Computed values

wolframite-type ScTaO4 by a search for hops corrected in HSE06 (with a learned potential, which alone relaxed some or all structures) => migration barrier for O by vacancies in all three directions, by HSE06 1.96 eV
CaNi3 (No. 166) by r2SCAN, from the Fermi surface => mean plasma frequency 3.10 eV
AgBiW2O8 (No. 12) by r2SCAN+rVV10 => volume 13.1 Å³/atom
Fe3Ga2 (R-3m) by DFT (r2SCAN) => mean energy of a set of vacancies 1.81 eV
CuAu I(101) surface by DFT (r2SCAN) (remark: on (101), O next to Cu, H to Au) => barrier to splitting adsorbed H2O in r2SCAN 1.42 eV, barrier to splitting gaseous H2O in r2SCAN 1.10 eV, transition-state energy for splitting H2O in r2SCAN 1.099 eV
MgZrO3 (R3c), neutral Zr vacancy, Zr-rich by DFT (r2SCAN) => defect formation energy 15.93 eV
Mg11Cu4In9 (No. 65) by DFT (r2SCAN) => density 5.28 g/cm³, energy above competing phases 25 meV/atom, cohesive energy 2.44 eV/atom, states at Fermi level 0.34 per eV per atom
CaAg2Te2 (P-3m1) by hybrid DFT (HSE06) => calculated least direct gap 1.83 eV, calculated band gap with spin-orbit coupling 1.55 eV
ScRu2(10-10) surface (No. 194) by r2SCAN+rVV10 => surface energy 2.63 J/m2
Sc15OsMo8O48 (No. 42) by r2SCANh => density 4.79 g/cm³, energy above competing phases 65 meV/atom
Bi2O2Te (No. 139), N at the O position (NO) by a hydrogen-like model (on r2SCAN's band mass) (remark: a hydrogen-like estimate) => depth of N's deepest level 0.00 eV, N's acceptor level above the valence-band top 0.00 eV
MgRuGe (Pnma) by r2SCAN+rVV10 => bulk modulus 136 GPa